Relaxed structures from a DFT study of interstitial H near the interface of SiO2 on Si(111)

They can include metastable forms and reference structures, such as a clean host or a free molecule. Learned potentials proposed many of the starting structures, and made any amorphous part.

A periodic cell (H13O170Si364, charge -1), relaxed in HSE06:
547
Lattice="11.5491 13.3358 0 -11.5491 13.3358 0 -0.2515 0.7446 30.4363" pbc="T T T"
Si -1.996 3.628 0.554
Si -1.998 16.946 0.577
Si -0.111 0.28 0.709
Si 0.026 6.91 0.733
Si 3.766 6.939 0.74
Si -5.955 10.335 0.693
Si -1.969 10.256 0.697
Si 1.853 10.277 0.746
Si 5.597 10.336 0.704
Si -3.907 13.529 0.702
Si 7.602 13.544 0.657
Si -0.1 13.606 0.717
Si 0.029 20.235 0.733
Si 3.754 20.263 0.741
Si -1.974 23.585 0.677
Si 1.847 23.612 0.742
Si 1.953 3.447 0.759
Si -7.776 13.716 0.817
Si 3.788 13.728 0.806
Si 1.959 16.782 0.759
Si -5.868 16.932 0.843
Si 5.679 16.935 0.835
Si -3.932 6.862 0.86
Si -3.93 20.192 0.855
Si -3.966 9.173 1.368
Si 7.584 9.167 1.366
Si -3.893 15.797 1.419
Si 7.658 15.804 1.398
Si -0.09 2.505 1.455
Si 1.901 5.724 1.473
Si -1.935 5.809 1.484
Si -7.799 9.148 1.528
Si -0.056 9.139 1.508
Si 3.754 9.152 1.542
Si -9.704 12.516 1.465
Si -5.867 12.523 1.513
Si -1.986 12.46 1.522
Si 1.862 12.52 1.458
Si 5.679 12.523 1.525
Si 9.538 12.468 1.471
Si -0.082 15.833 1.457
Si -1.935 19.137 1.483
Si 1.897 19.052 1.488
Si -0.061 22.47 1.496
Si -5.881 19.152 1.592
Si 5.665 19.154 1.587
Si -7.725 15.837 1.767
Si 3.828 15.839 1.771
Si -0.073 2.492 3.828
Si -1.957 5.802 3.84
Si 1.88 5.775 3.842
Si -3.93 9.16 3.767
Si 7.619 9.157 3.765
Si -9.7 12.495 3.831
Si 1.857 12.496 3.829
Si 9.55 12.478 3.828
Si -3.894 15.806 3.804
Si -0.069 15.824 3.831
Si 7.656 15.808 3.788
Si -1.957 19.136 3.84
Si -0.07 22.474 3.846
Si -7.77 9.148 3.872
Si -0.064 9.139 3.856
Si 3.78 9.15 3.882
Si -5.848 12.498 3.864
Si -1.985 12.472 3.866
Si 5.697 12.496 3.874
Si 1.877 19.108 3.851
Si -5.857 19.156 3.921
Si 5.691 19.155 3.917
Si -7.75 15.823 4.054
Si 3.799 15.823 4.057
Si -3.899 4.697 4.601
Si -0.05 4.697 4.647
Si -2.008 8.04 4.6
Si 1.859 8.01 4.623
Si -5.831 8.055 4.638
Si 5.72 8.056 4.644
Si -7.775 11.383 4.632
Si -3.92 11.364 4.618
Si -0.054 11.367 4.633
Si 3.771 11.381 4.647
Si 7.629 11.362 4.61
Si -1.983 14.702 4.627
Si 9.563 14.702 4.614
Si -3.899 18.033 4.607
Si -0.052 18.029 4.649
Si 1.855 21.348 4.615
Si -2.009 21.373 4.601
Si -0.071 24.706 4.615
Si 3.785 4.721 4.731
Si -9.716 14.699 4.668
Si -5.796 14.702 4.683
Si 1.835 14.697 4.672
Si 5.755 14.703 4.679
Si 3.786 18.057 4.732
Si -3.898 4.705 6.96
Si -0.052 4.703 6.995
Si -5.826 8.048 6.991
Si -1.994 8.037 6.971
Si 1.867 8.022 6.976
Si 5.722 8.05 6.998
Si -7.759 11.381 6.986
Si -3.908 11.364 6.977
Si -0.058 11.366 6.986
Si 3.779 11.375 7.003
Si 7.639 11.361 6.97
Si -9.706 14.696 7.02
Si -5.809 14.701 7.026
Si -1.984 14.702 6.984
Si 1.844 14.693 7.025
Si 5.739 14.697 7.021
Si 9.563 14.703 6.975
Si -3.898 18.043 6.965
Si -0.053 18.036 6.995
Si -1.997 21.372 6.973
Si 1.863 21.36 6.968
Si -0.07 24.706 6.971
Si 3.791 4.715 7.056
Si 3.79 18.048 7.056
Si 1.861 23.59 7.728
Si -0.08 0.245 7.789
Si -1.982 3.593 7.753
Si 1.86 3.589 7.791
Si -3.91 6.924 7.774
Si -0.061 6.93 7.764
Si 3.797 6.94 7.792
Si 1.857 10.242 7.768
Si -5.832 10.267 7.772
Si -1.984 10.258 7.768
Si 5.714 10.271 7.776
Si -7.756 13.601 7.787
Si -3.894 13.579 7.786
Si -0.078 13.578 7.798
Si 3.792 13.598 7.791
Si 7.656 13.575 7.774
Si -5.811 16.935 7.773
Si -1.983 16.927 7.754
Si 1.86 16.923 7.792
Si 5.739 16.931 7.766
Si -3.912 20.26 7.782
Si -0.063 20.263 7.762
Si 3.793 20.278 7.781
Si -1.988 23.593 7.77
Si -1.98 3.601 10.102
Si 1.866 3.596 10.134
Si -3.907 6.927 10.138
Si -0.044 6.933 10.122
Si 3.8 6.929 10.137
Si 1.854 10.231 10.121
Si -5.822 10.26 10.125
Si -1.976 10.262 10.13
Si 5.716 10.267 10.128
Si -11.631 13.581 10.144
Si -3.9 13.584 10.136
Si 7.647 13.576 10.121
Si -5.801 16.94 10.118
Si -1.98 16.933 10.098
Si 1.865 16.926 10.135
Si 5.748 16.929 10.108
Si -3.913 20.263 10.147
Si -0.049 20.264 10.121
Si 3.796 20.265 10.126
Si -1.984 23.598 10.135
Si 1.87 23.59 10.071
Si -7.752 13.604 10.151
Si -0.08 13.575 10.152
Si 3.791 13.597 10.154
Si -0.07 2.483 10.887
Si -1.965 5.826 10.891
Si 1.88 5.814 10.923
Si -0.073 9.139 10.948
Si 3.794 9.148 10.904
Si -7.759 9.155 10.875
Si -3.892 9.156 10.917
Si -9.689 12.462 10.874
Si -5.824 12.473 10.922
Si 1.857 12.451 10.889
Si 5.725 12.483 10.929
Si -3.883 15.813 10.9
Si -0.072 15.814 10.888
Si 3.817 15.848 10.886
Si 7.666 15.799 10.885
Si -7.732 15.855 10.888
Si -5.838 19.145 10.943
Si 1.878 19.148 10.914
Si 5.711 19.14 10.913
Si -1.974 19.151 10.893
Si -3.911 22.495 10.923
Si -0.04 22.492 10.886
Si -2.005 12.472 10.965
Si 9.544 12.476 10.958
Si -0.064 2.491 13.228
Si -1.943 5.833 13.238
Si 3.774 9.129 13.244
Si 1.849 12.428 13.232
Si -9.696 12.451 13.218
Si -3.865 15.821 13.249
Si -0.066 15.815 13.228
Si 7.68 15.795 13.231
Si -7.717 15.893 13.232
Si 3.831 15.873 13.229
Si -1.96 19.157 13.24
Si -0.026 22.5 13.236
Si 3.789 22.485 13.214
Si 1.894 5.835 13.281
Si -0.074 9.121 13.318
Si -3.881 9.155 13.278
Si -5.824 12.469 13.28
Si -2.026 12.479 13.336
Si 5.718 12.484 13.29
Si 9.517 12.485 13.328
Si -5.843 19.132 13.31
Si 1.891 19.143 13.275
Si 5.708 19.127 13.271
Si -3.917 22.492 13.283
Si -9.64 14.712 13.827
Si 1.904 14.695 13.829
Si -3.861 4.694 13.929
Si -5.827 8.04 13.945
Si -0.028 4.707 14.027
Si 5.7 8.03 14.037
Si 3.793 11.344 14.018
Si -7.765 11.355 14.019
Si -5.814 14.725 13.965
Si 5.733 14.737 14.009
Si -3.878 18.042 14.025
Si -0.043 18.031 14.026
Si -1.948 21.395 13.98
Si 1.895 21.367 14.036
Si -0.095 24.715 14.043
Si -2.005 8.013 14.147
Si 1.872 8.039 14.099
Si -0.104 11.357 14.066
Si -1.962 14.718 14.108
Si 9.594 14.721 14.108
Si -3.94 11.342 14.178
Si 7.601 11.35 14.171
Si -7.77 18.072 14.206
Si 3.789 18.058 14.18
Si -9.595 14.687 16.108
Si 1.946 14.667 16.109
Si 7.717 17.991 16.241
Si -5.809 8.031 16.261
Si -5.79 14.685 16.285
Si 5.727 14.744 16.349
Si -1.867 21.38 16.305
Si 0.006 4.74 16.375
Si 2.134 7.909 16.422
Si 5.797 8.023 16.37
Si -7.801 11.338 16.367
Si -0.131 11.32 16.421
Si 3.738 11.321 16.358
Si -0.019 18.032 16.375
Si -3.875 18.052 16.365
Si 1.937 21.359 16.394
Si -0.152 24.713 16.402
Si -1.998 7.928 16.549
Si -1.925 14.733 16.495
Si 9.63 14.748 16.499
Si -3.976 11.296 16.598
Si 7.542 11.325 16.584
Si -7.752 18.014 16.647
Si 3.793 18.057 16.625
Si 1.801 10.15 17.025
Si -11.447 13.626 17.038
Si -7.722 13.584 17.003
Si 0.086 13.592 17.031
Si 3.816 13.565 17.01
Si -3.775 20.314 17.046
Si 1.821 3.449 17.141
Si 0.091 6.971 17.141
Si -3.911 13.603 17.125
Si 7.629 13.635 17.129
Si 1.828 16.774 17.131
Si 0.017 20.259 17.136
Si 1.774 23.598 17.073
Si -1.899 3.687 17.227
Si -4.041 6.789 17.152
Si -5.756 16.853 17.171
Si -1.954 17.01 17.239
Si 5.829 16.973 17.151
Si -5.982 10.146 17.267
Si -2.028 10.151 17.313
Si 5.551 10.157 17.307
Si 3.903 20.376 17.291
Si -2.04 23.525 17.257
Si 4.42 6.728 17.743
H -7.756 13.648 18.483
H 3.761 13.62 18.489
H -3.636 20.455 18.514
O -10.969 13.776 18.621
O 0.539 13.777 18.615
O 1.507 2.991 18.716
O -4.596 6.465 18.699
O 1.705 10.242 18.66
O -4.14 13.841 18.741
O 1.538 16.315 18.707
O -5.896 19.339 18.664
O 1.616 23.62 18.702
O 7.411 13.842 18.752
O -5.545 16.794 18.826
O 6.183 17.213 18.757
O -1.796 3.907 18.869
O -6.321 9.847 18.878
O 5.233 9.919 18.933
O -1.898 17.238 18.884
O 4.162 20.765 18.899
O -2.048 23.284 18.905
O 3.888 7.64 19.034
O -1.993 9.992 18.973
Si 0.23 6.843 19.481
Si -10.357 14.965 19.532
Si 1.18 14.957 19.514
Si 0.066 20.157 19.483
Si 6.608 18.509 19.641
Si -5.415 18.186 19.665
Si -7.026 8.724 19.841
H 1.256 5.859 19.894
Si 4.462 8.866 19.932
H 1.07 19.157 19.91
O -1.24 6.279 20.007
O -1.415 19.629 19.997
O 0.649 8.299 20.13
Si 1.607 9.618 20.127
O -3.626 11.678 20.084
O 7.926 11.662 20.093
Si -3.563 13.285 20.121
Si 8.007 13.269 20.116
Si -2.268 18.235 20.116
O -3.874 18.451 20.111
O 0.539 21.615 20.087
Si 1.576 22.873 20.122
Si -1.976 4.837 20.194
O 9.54 13.725 20.271
O -2.053 13.796 20.319
O 2.506 14.404 20.251
O -9.014 14.464 20.276
Si -2.681 23.706 20.331
Si -2.681 10.402 20.374
O -3.571 4.92 20.46
O 3.104 22.495 20.485
O 0.099 1.875 20.69
O 3.127 9.419 20.658
O 0.084 15.256 20.657
O 5.348 18.709 20.658
O -6.431 18.118 20.93
O -3.591 9.241 21.027
O -3.589 22.568 21.023
O -6.048 8.514 21.141
O 0.992 10.757 21.08
O 5.486 8.523 21.163
O 1.091 23.97 21.196
O -4.406 13.834 21.349
O 7.202 13.863 21.35
Si 10.599 14.2 21.384
Si -0.957 14.265 21.395
O -1.52 24.042 21.384
O -1.346 4.178 21.516
O -1.589 10.77 21.488
O 4.743 14.726 21.518
O -1.865 17.569 21.529
O -6.812 14.794 21.583
Si -8.409 14.849 21.711
Si 3.147 14.803 21.666
O -0.194 26.222 21.939
Si 6.71 9.123 22.044
Si -4.848 9.16 22.042
Si -0.177 11.338 21.992
O -0.221 12.95 21.96
Si -0.148 24.609 21.989
O 2.695 16.308 22.065
O -8.879 16.34 22.155
Si 6.021 14.219 22.348
Si 5.194 18.843 22.262
Si -5.542 14.226 22.378
O 9.893 15.094 22.544
Si -6.476 18.602 22.462
O 1.37 6.947 22.619
O -5.225 10.621 22.627
O -1.567 15.176 22.59
O 1.439 20.336 22.573
O -4.91 6.072 22.681
O 6.335 10.553 22.698
O -5.012 19.241 22.696
O 3.955 19.783 22.748
Si -1.168 3.288 22.837
O 3.87 6.299 22.826
O 2.619 13.807 22.836
Si -1.237 16.762 22.769
O -8.924 13.812 22.854
O 0.342 16.974 22.898
H 0.649 7.467 22.971
H 0.667 20.752 22.957
O 5.099 17.437 23.053
O 5.598 12.948 23.212
O 0.349 3.184 23.3
O -5.992 12.973 23.261
O -4.442 8.388 23.43
O -4.933 15.323 23.381
O 6.555 15.327 23.379
Si 1.858 16.792 23.367
O -4.416 21.596 23.36
Si 1.908 3.358 23.548
O 0.061 10.833 23.495
O -6.569 17.359 23.489
O -0.012 24.144 23.52
Si 2.463 6.339 23.641
Si 2.551 19.727 23.578
Si -5.52 11.579 23.884
Si 6.036 11.576 23.897
Si -4.528 6.883 24.004
O 2.35 18.184 23.958
Si -4.553 20.113 23.965
O -1.912 3.979 24.079
O 2.173 4.827 24.083
Si 5.953 16.603 24.133
O -1.809 17.309 24.167
Si -5.528 16.465 24.329
Si -9.271 14.058 24.423
Si 2.176 14.099 24.37
O 2.095 15.702 24.544
O -3.14 6.303 24.632
O 0.69 13.572 24.649
O -3.155 19.569 24.6
O -10.788 13.625 24.706
O -9.152 15.646 24.682
O -6.74 11.051 24.794
O 4.789 11.155 24.825
O 7.187 17.373 24.811
Si 0.71 10.608 24.94
O -4.248 11.806 24.878
O 7.318 11.786 24.877
H 9.866 13.113 24.868
H -1.763 13.153 24.913
O -4.278 17.273 24.915
Si 0.708 23.904 24.931
O 2.285 24.215 24.92
Si -2.931 4.732 25.047
O 2.276 10.962 25.003
O 2.384 20.466 25.023
O 2.364 7.136 25.056
Si -2.881 18.037 25.098
O -5.754 19.94 25.056
O 5.796 19.969 25.056
O 0.606 9.043 25.273
O 3.241 13.36 25.345
O 4.961 16.199 25.345
O 0.588 22.343 25.278
O -8.241 13.238 25.353
Si -8.019 11.652 25.572
Si 3.517 11.779 25.599
Si -0.493 13.066 25.63
O -6.353 15.887 25.585
Si -0.439 26.395 25.631
O -0.081 11.534 25.999
O -0.003 24.871 26.011
Si 1.457 7.955 26.105
Si 1.469 21.261 26.09
Si -4.064 12.02 26.475
Si 7.537 12.005 26.465
O -2.458 4.625 26.592
O -2.402 17.98 26.642
Si -5.832 19.591 26.636
Si 5.719 19.606 26.635
O 7.546 13.57 26.849
O 8.931 11.307 26.905
O -2.658 11.364 26.943
O -4.136 13.581 26.882
Si 5.06 16.589 26.911
O 0.311 7.169 26.96
O 10.946 13.929 26.971
O -0.574 13.951 26.967
O -5.821 18.026 27.012
O 5.767 18.042 27.019
O 0.336 20.466 26.958
Si -6.427 16.528 27.065
O -4.526 7.017 27.18
O 2.446 8.601 27.211
O -7.823 11.425 27.167
O 3.762 11.571 27.191
O -4.501 20.293 27.178
O 2.457 21.917 27.195
O 4.373 6.836 27.277
O -5.228 11.26 27.262
O 6.36 11.312 27.294
O 4.353 20.138 27.273
O -7.916 16.604 27.642
O 3.617 16.646 27.604
O 5.901 15.46 27.686
O -0.628 3.126 27.787
O -0.956 9.405 27.784
O -3.017 15.722 27.795
O -0.579 16.468 27.84
O -0.931 22.704 27.786
Si -2.127 3.714 27.891
O -9.999 15.088 27.933
O 8.458 15.775 27.858
Si -2.092 17.026 27.912
Si 3.761 8.119 28.018
O -6.68 9.228 28.041
O 4.857 9.292 27.973
Si -6.568 10.833 28.007
Si 4.995 10.895 28.002
Si -4.215 14.698 28.047
Si 7.287 14.702 27.968
O 1.582 15.071 27.962
O -5.578 15.553 28.024
Si 3.746 21.414 28.03
Si -0.046 1.638 28.05
O -2.098 7.076 28.096
Si -0.668 7.823 28.076
Si -2.274 10.3 28.097
Si -0.016 14.967 28.071
O -2.076 20.38 28.112
Si -0.643 21.122 28.077
Si -2.257 23.594 28.078
O -3.509 9.255 28.23
O -3.496 22.554 28.192
Si -3.596 7.646 28.298
Si -3.579 20.946 28.29
Si -8.884 15.934 28.73
Si 2.696 15.956 28.722
O -2.289 4.452 29.329
O -2.314 17.738 29.353
O -0.467 1.08 29.504
O -0.012 7.658 29.534
O 3.42 7.729 29.535
O -2.097 11.091 29.488
O -6.506 11.352 29.525
O 5.048 11.355 29.539
O -4.102 14.028 29.506
O 7.272 14.082 29.456
O -0.454 14.386 29.511
O 0.014 20.961 29.536
O 3.374 21.012 29.536
O -2.107 24.397 29.466
O 1.97 3.785 29.605
O 3.536 14.914 29.645
O 1.992 17.133 29.605
O -4.27 7.252 29.692
H 1.62 10.98 29.691
O -8.077 14.869 29.651
O -4.266 20.581 29.687
H 1.613 24.325 29.686
H -6.278 17.704 29.801
H 5.263 17.693 29.792
